Computed values

We ran DFT (r2SCAN) on Cs2Rb2Li2BiSb [Pm, #6] and found that its formation energy is -0.59 eV/atom. We ran vdW-DF2 on ordered Hf0.5Ti2.5MoGa2 [C2/m, #12] (remark: doubtful: it includes the strain energy of another functional's geometry) and found that its formation energy is -0.23 eV/atom. When rock salt AlP [Fm-3m, #225] is calculated with DFT-LDA, the formation energy is -0.39 eV/atom. Experiment gives AlP (zinc blende, F-43m) a formation enthalpy of -167 kJ/mol (298 K). We ran DFT-LDA on ordered In0.5Al0.5Te [Cm, #8] and found that its formation energy is -0.35 eV/atom. We ran PET-OMAD-S (machine-learned potential) on Ca2AsP7 [P1] and found that its formation energy is -0.47 eV/atom. When Pd4CuAl3 [P4/mmm] is calculated with DFT (r2SCAN), the formation energy is -0.76 eV/atom. We ran DFT-LDA on TaWCo6 [P4/mmm, #123] and found that its formation energy is -0.26 eV/atom. We ran AM05 on BaPdHgIn [R3m, #160] and found that its formation energy is -0.45 eV/atom. When Cs2HfF6 [Fm-3m, #225] is calculated with DFT-LDA, the formation energy is -3.80 eV/atom. We ran DFT (PBEsol) on ScCd2BiO6 [R3, #146] and found that its formation energy is -1.66 eV/atom. When Mg2AgInS4 [I-42m, #121] is calculated with MACE-MPA-0 (machine-learned potential), the formation energy is -0.93 eV/atom. When Rh6Cu3Sn2Si [Immm, #71] is calculated with PET-OMat-S (machine-learned potential), the formation energy is -0.41 eV/atom. We ran hybrid DFT (HSE06) on CsRb2InBr3Cl [Pm, #6] and found that its formation energy is -1.66 eV/atom. We ran DFT (r2SCAN) on WZrS2Se2 [P3m1, #156] (remark: doubtful: it includes the strain energy of another functional's geometry) and found that its formation energy is -1.04 eV/atom. We ran DFT-LDA on ordered Sn0.2Ge0.1Si0.7 [R3m, #160] (remark: doubtful: it includes the strain energy of another functional's geometry) and found that its formation energy is 0.11 eV/atom. When Ag2SnCdCl6 [R3] is calculated with hybrid DFT (HSE06), the formation energy is -0.91 eV/atom. When GaAlBAs3 [C2221] is calculated with PET-MAD-S 1.6 (machine-learned potential), the formation energy is -0.28 eV/atom. When SrZn5 [P6/mmm, #191] is calculated with optB86b-vdW, the formation energy is -0.18 eV/atom. When Zn2CdAl2 [I4/mmm, #139] is calculated with PET-MAD-S 1.6 (machine-learned potential), the formation energy is 0.10 eV/atom. When TiTaN [P4/mmm, #123] is calculated with RPA@r2SCAN, the formation energy is -1.10 eV/atom. We ran SCAN on NaBeAs [P63/mmc] and found that its formation energy is -0.52 eV/atom. We ran TM on ZrRh2Cu [P4/mmm, #123] and found that its formation energy is -0.59 eV/atom. When Ca2RuN2 [I4/mmm] is calculated with SevenNet-l3i5 (machine-learned potential), the formation energy is -0.58 eV/atom. When Li2BaTe2 [P-3m1] is calculated with r2SCAN+D3(BJ), the formation energy is -1.54 eV/atom.